r2SCAN+rVV10 gives Dy10Se11S3 (P2/m) a spin polarization P of the electric current (P < 0 for minority spin) of 0.00 %, a Fermi velocity (RMS average) of 5.84 10⁵ m/s, an ωp,min over all directions of 0.75 eV, a ρ0λ of 69.7 10⁻¹⁶ Ω m², a product of bulk resistivity and mean free path along the most favourable axis of 28.2 10⁻¹⁶ Ω m² and a resistivity × electron MFP, worst axis of 439.8 10⁻¹⁶ Ω m².
r2SCAN+D4 gives Li2Ag4Te3 (P-3m1) a density of 6.37 g/cm^3 and an energy relative to the most stable decomposition products of 35 meV per atom.
r2SCAN+rVV10 predicts that Bi4O4I3Cl (Amm2) has a formation enthalpy of -1.19 eV per atom.
DFT-r2SCAN gives quartz (O2Si) (P3_221, #154) a largest squared coupling factor of the longitudinal thickness mode of 0.9 %, a piezoelectric charge coefficient d33 along the direction of its maximum of 2.4 pC/N, a highest longitudinal piezoelectric stress constant of 0.17 C m⁻², a max. clamped-film piezoelectric constant e31,f of 0.19 C m⁻², a maximum longitudinal piezoelectric voltage coefficient of 59.4 mV m/N and a maximum energy harvesting figure of merit e31,f²/ε of 0.9 GPa.
DFT-r2SCAN gives Cd4Te3S (R3m) a cell volume per atom of 32.6 Å3/atom.
Boltzmann equation in PET-MAD, on a structure that the potential relaxed and DFT didn't gives Ir2S3Si (P2_1, #4) (temperature: 300) a κC/(κP + κC) at 300 K (phonon BTE, ML potential) of 1.01 %, a relative contribution of four-phonon processes to the scattering of heat-carrying modes at 300 K, from the Boltzmann transport equation with a machine-learned potential of 14.9 %, a κ-weighted median phonon MFP (MLIP, BTE, 300 K) of 105.8 nm, a lattice thermal conductivity along the a axis at 300 K from the Boltzmann transport equation with a machine learning interatomic potential of 9.98 W/(m·K), a lattice thermal conductivity along the b axis at 300 K from the Boltzmann transport equation with a machine-learning potential of 10.88 W/(m·K) and a κL,c(300 K) from MLIP + phonon BTE of 9.39 W/(m·K).
DFT-r2SCAN predicts that Heusler Fe2GeTi has a density of 8.18 g/cm^3, an energy relative to the most stable decomposition products of 95 meV per atom and a cohesive energy of 4.76 eV per atom.
DFT-HSE06 gives β-B2HfO5 a computed VBM–CBM gap of 6.27 eV.
DFT-r2SCAN gives N4Sr (Pnma, #62) a cell volume per atom of 14.4 Å3/atom.
DFT-HSE06 gives K2CaSi4 (Pmmn) a formation enthalpy of -0.12 eV per atom.
DFT-HSE06 gives Ca2Pb (Pnma, #62) a computed Eg^dir of 0.37 eV. In the lab, it shows a band gap of 0.46 eV (PbCl2 type).
DFT-r2SCAN gives ordered ZnSn0.5Si0.5N2 (Pc, #7) a shear elastic modulus of 92 GPa and an elastic modulus (E) of 236 GPa.